DFT results

the gas-phase dissociative electron attachment e⁻ + P(NH2)(NHtBu)2 → P(NHtBu)2 + NH2⁻ was studied in B2GP-PLYP-D3(BJ)//ωB97X-D3(BJ) (remark: not checked against measurements), where its thermochemical threshold Eth(0 K) equals 2.70 eV. Within ωB97M-V//ωB97X-D3(BJ), the gas-phase dissociative ionization e⁻ + ZrCp(NMe2)3 → ZrCp(NMe2)2 + NMe2⁺ (rearranged) + 2 e⁻ (remark: not checked against measurements) is found to have a thermochemical threshold Eth(0 K) of 9.30 eV. the gas-phase dissociative ionization e⁻ + SbCl2(OSiMe3) → SbCl(OSiMe3)⁺ + Cl + 2 e⁻ was studied in PBE0-D3(BJ)//ωB97X-D3(BJ) (remark: not checked against measurements), where its thermochemical threshold Eth(0 K) equals 10.94 eV. Within r2SCAN-D4//ωB97X-D3(BJ), the gas-phase dissociative ionization e⁻ + BBr3(NHMe2) → BBr3 + HNMe2⁺ + 2 e⁻ (remark: not checked against measurements) is found to have a thermochemical threshold Eth(0 K) of 9.31 eV.